## an extra Co atom in hydrogenated amorphous silicon carbide (SiC:H) with 42% H, charge 0, mean over cells' lowest sites
r2SCAN meta-GGA results
remark: the glass is a bond-switching model
total magnetic moment: 1 μB

## P42/nmc-phase HfO<sub>2</sub> whose cation sites are 6.25% Mg and whose O sites are 3.12% vacant, the vacancies compensating the dopant, on a (111) polar-phase template at +2% epitaxial strain, in its own energetically favored orientation, one Hf<sub>30</sub>Mg<sub>2</sub>O<sub>62</sub> quasirandom configuration
r2SCAN meta-GGA results
remark: not checked against measurements; the tetragonal cell is distorted, and is tetragonal only on average
smallest pseudocubic lattice constant: 5.087 Å
middle pseudocubic lattice parameter: 5.094 Å
maximum pseudocubic lattice parameter: 5.187 Å

## gaseous WI3, name: tungsten triiodide
CCSD(T)//ωB97X-D3(BJ) results
remark: not checked against measurements
IP_vert: 7.55 eV
adiabatic electron affinity (AEA): 2.37 eV

## (0001)-oriented α-Al<sub>2</sub>O<sub>3</sub> with a hydroxylated surface (15.3 bridging OH sites/nm²), band of the symmetric Al-O stretch of O bonded to two Al and Hf (mixed with the Hf-O stretch of O bonded to two Al and Hf; skeletal bend at Al bonded to six O; one mode per cell) at the reacting site after the step O-H* + Hf(OMe)4 → O-Hf(OMe)3* + MeOH, 1.4 nm² supercell
r2SCAN+rVV10 results
remark: the product may have lower forms
average length of the stretching bonds: 1.798 Å
Cartesian force constant of the bonded pair projected onto the bond axis: 10.4 eV/Å²

## gas-phase reaction RuO4 + Si(OH)(NH2)3 → RuO3(OSi(NH2)3)(OH), second reactant: a molecular model of a silanol on nitride; surface modeled: silicon nitride
r2SCAN-D4//ωB97X-D3(BJ) results
remark: not checked against measurements; a species has a lower, rearranged form
enthalpy of reaction at 298 K: 71.0 kJ mol⁻¹

## solid W(C4H6)3 (C4H6 has SMILES C=CC=C), P63/m molecular crystal, 2 f.u. per primitive unit cell, hypothetical packing using the Mo analogue as template, disorder reduced to one ordered configuration
rev-vdW-DF2 results
mass per unit volume: 2.224 g/cm^3
lattice constant a: 7.256 Å
lattice constant c: 11.337 Å
frequency of the lowest optical mode at the Γ point: 34 cm⁻¹

## tetragonal (P42/nmc) HfO2 with Y on 3.12% of the cation sites and Ta on 3.12% of the cation sites, stress-free, one quasi-random Hf30YTaO64 cell
GGA-PBEsol results
remark: the same calculation in r2SCAN+rVV10 missed its lab check; the cell is held, and may deform if free
mean static relative permittivity at constant strain: 88.6
smallest principal static relative permittivity, strain-clamped: 19.2
middle eigenvalue of the static dielectric tensor at fixed strain: 108.4
largest principal low-frequency dielectric constant, clamped (fixed strain): 138.2

## dissociation of adsorbed cyclo[CH(O)CHCHCHCHCH] into adsorbed C<sub>6</sub>H<sub>6</sub> and O on the Ru(10-11) surface
r2SCAN+rVV10//rev-vdW-DF2 results
remark: the same calculation in rev-vdW-DF2 missed its lab check
forward activation barrier from the adsorbed reactant: 0.53 eV

## the gas-phase dissociative electron attachment e⁻ + LaH(vinyl)2 → La(vinyl)2 + H⁻
CCSD(T)//ωB97X-D3(BJ) results
remark: not checked against measurements
reaction threshold energy from thermochemistry at 0 K: 2.22 eV

## attack of aqueous HF<sub>2</sub>⁻ on SiGe beneath its native oxide (modeled by the Si(OSiH<sub>3</sub>)<sub>3</sub>-GeH<sub>3</sub> cluster) with rupture of the Si–Ge bond, 1 M etchant, 3 more waters treated explicitly, associative channel
r2SCAN-D4/SMD//B3LYP-D4 results
remark: this method missed its lab check
G<sub>rel</sub> of the product complex (25 °C, reference: infinitely separated reactants): -93.2 kJ mol⁻¹

## amorphous mixed oxide of indium, gallium and zinc in the atomic proportions 1:1:4, Zn atom (bonded to 4 O; 3.42 Å from the defect) at an O vacancy holding one H (charge +1; as H on metal; the missing O was bonded to 1 Ga and 2 Zn; nearest metals Ga at 1.7 Å, Zn at 1.9 Å, Zn at 2.9 Å, Ga at 3.4 Å and Zn at 3.4 Å)
LAK on r2SCAN geometries results
remark: such values missed their lab check; a learned potential made the glass
⁶⁷Zn NQCC (C_Q): -18.5 MHz

## Hf<sub>0.5</sub>Zr<sub>0.5</sub>O<sub>2</sub>:La (Pca2₁, 6.25% cation-site substitution, 1.56% of O sites vacant for charge balance), one Hf<sub>15</sub>Zr<sub>15</sub>La<sub>2</sub>O<sub>63</sub> quasi-random supercell as a single-domain (111) film, equibiaxial strain of -3%, Voigt axes set with 1 on the long axis and 3 on the polarization vector counted from the fluorite structure
r2SCAN+rVV10 results
remark: not checked against measurements
d33,f (clamped film, out-of-plane): -8.50 pm/V